Computed values

compound  space group  method  average Ag Bader charge [e]  average Ca Bader charge [e]  average U Bader charge [e]  average Se Bader charge [e]
Ca2Ag2USe6  C2/m  r2SCAN+rVV10  0.36  1.49  1.99  -0.95